* gaseous ZrCl3, 10 Pa in 100 Pa of N2: unimolecular rate theory on ωB97M(2)//PBE0-D3(BJ) (remark: the same calculation in ωB97M-V missed its lab check on main-group rates; a ground state's spin is unsure) log10 of the upper limit to the total single-step unimolecular decomposition rate in s⁻¹ at 100 °C -56.5, log10 of the upper limit to the total single-step unimolecular decomposition rate in s⁻¹ at 200 °C -41.7, log10 of the upper limit to the total single-step unimolecular decomposition rate in s⁻¹ at 300 °C -32.2, log10 of the upper limit to the total single-step unimolecular decomposition rate in s⁻¹ at 400 °C -25.6
* gaseous IrF4, p = 10 Pa, p(N2) = 100 Pa: unimolecular rate theory on ωB97M-V//PBE0-D3(BJ) (remark: this method missed its lab check on main-group rates) log10 of the upper limit to the total single-step unimolecular decomposition rate in s⁻¹ at 100 °C -35.2, log10 of the upper limit to the total single-step unimolecular decomposition rate in s⁻¹ at 200 °C -24.7, log10 of the upper limit to the total single-step unimolecular decomposition rate in s⁻¹ at 300 °C -17.9, log10 of the upper limit to the total single-step unimolecular decomposition rate in s⁻¹ at 400 °C -13.3
* gaseous CH3CH(CH3)NCH2, p = 10 Pa, p(N2) = 100 Pa: unimolecular rate theory on CCSD(T)//PBE0-D3(BJ) (remark: the same calculation in ωB97M-V missed its lab check on main-group rates; faster routes may be missing) log10 of the upper limit to the total single-step unimolecular decomposition rate in s⁻¹ at 100 °C -23.0, log10 of the upper limit to the total single-step unimolecular decomposition rate in s⁻¹ at 200 °C -13.9, log10 of the upper limit to the total single-step unimolecular decomposition rate in s⁻¹ at 300 °C -8.1, log10 of the upper limit to the total single-step unimolecular decomposition rate in s⁻¹ at 400 °C -3.9, temperature at which the maximum estimate of the total one-step unimolecular dissociation rate reaches 0.01 s⁻¹ 460 °C
* gaseous Al(CH3CH(CH2)CH3)2(CH2CHCH2), 10 Pa in 100 Pa of N2: unimolecular rate theory on PBE0-D3(BJ) (remark: the same calculation in ωB97M-V missed its lab check on main-group rates) log10 of the upper limit to the total single-step unimolecular decomposition rate in s⁻¹ at 100 °C -2.4, log10 of the upper limit to the total single-step unimolecular decomposition rate in s⁻¹ at 200 °C 0.9, log10 of the upper limit to the total single-step unimolecular decomposition rate in s⁻¹ at 300 °C 3.1, log10 of the upper limit to the total single-step unimolecular decomposition rate in s⁻¹ at 400 °C 4.7, temperature at which the maximum estimate of the total one-step unimolecular dissociation rate reaches 0.01 s⁻¹ 110 °C
* gaseous CH2CHI, 10 Pa in 100 Pa of N2: unimolecular rate theory on ωB97M(2)//PBE0-D3(BJ) (remark: the same calculation in ωB97M-V missed its lab check on main-group rates; faster routes may be missing) log10 of the upper limit to the total single-step unimolecular decomposition rate in s⁻¹ at 100 °C -23.4, log10 of the upper limit to the total single-step unimolecular decomposition rate in s⁻¹ at 200 °C -15.6, log10 of the upper limit to the total single-step unimolecular decomposition rate in s⁻¹ at 300 °C -10.6, log10 of the upper limit to the total single-step unimolecular decomposition rate in s⁻¹ at 400 °C -7.1, temperature at which the maximum estimate of the total one-step unimolecular dissociation rate reaches 0.01 s⁻¹ 640 °C
* gaseous Si(CH3)3(OC(CF3)(CHC(CF3)(O))), 10 Pa in 100 Pa of N2: unimolecular rate theory on PBE0-D3(BJ) (remark: the same calculation in ωB97M-V missed its lab check on main-group rates; faster routes may be missing) log10 of the upper limit to the total single-step unimolecular decomposition rate in s⁻¹ at 100 °C -1.8, log10 of the upper limit to the total single-step unimolecular decomposition rate in s⁻¹ at 200 °C 2.2, log10 of the upper limit to the total single-step unimolecular decomposition rate in s⁻¹ at 300 °C 4.9, log10 of the upper limit to the total single-step unimolecular decomposition rate in s⁻¹ at 400 °C 6.5, temperature at which the maximum estimate of the total one-step unimolecular dissociation rate reaches 0.01 s⁻¹ 95 °C
* gaseous SiF3N(CH3)2, 10 Pa in 100 Pa of N2: unimolecular rate theory on PBE0-D3(BJ) (remark: the same calculation in ωB97M-V missed its lab check on main-group rates) log10 of the upper limit to the total single-step unimolecular decomposition rate in s⁻¹ at 100 °C -31.1, log10 of the upper limit to the total single-step unimolecular decomposition rate in s⁻¹ at 200 °C -20.5, log10 of the upper limit to the total single-step unimolecular decomposition rate in s⁻¹ at 300 °C -13.5, log10 of the upper limit to the total single-step unimolecular decomposition rate in s⁻¹ at 400 °C -8.6, temperature at which the maximum estimate of the total one-step unimolecular dissociation rate reaches 0.01 s⁻¹ 610 °C
* gaseous Mo(acac)3, 10 Pa in 100 Pa of N2, acac: acetylacetonate: unimolecular rate theory on ωB97M-V//PBE0-D3(BJ) (remark: this method missed its lab check on main-group rates) log10 of the upper limit to the total single-step unimolecular decomposition rate in s⁻¹ at 100 °C -24.0, log10 of the upper limit to the total single-step unimolecular decomposition rate in s⁻¹ at 200 °C -15.9, log10 of the upper limit to the total single-step unimolecular decomposition rate in s⁻¹ at 300 °C -10.6, log10 of the upper limit to the total single-step unimolecular decomposition rate in s⁻¹ at 400 °C -6.9, temperature at which the maximum estimate of the total one-step unimolecular dissociation rate reaches 0.01 s⁻¹ 590 °C